Crystal & Symmetry & System & Functional & Result \\
\hline
LiSrBi & P4/nmm & Cd$_\text{Li}$ defect, 1 of 8 replaced & r2SCAN+SOC & calculated gap between filled and empty levels 0.000 eV \\
Li$_{18}$Th$_{9}$As$_{16}$Se$_{2}$ & C2/m & middle pair & r²SCAN & shortest distance between the two Se atoms 6.068 Å \\
MoRuGe4 & P21/m & (100) surface, 12.6 Å film & OFR2 & density of states within about 0.2 eV of the Fermi level 0.474 states/eV per atom \\
NbWS$_{2}$Te$_{2}$ & - & neutral Vac$_\text{W}$ defect in a sheet, 36-atom supercell & r²SCAN & height between the outermost atoms 4.335 Å; mean outward shift of the defect site's first shell of neighbours 0.007 Å; largest shift of a host atom 0.577 Å \\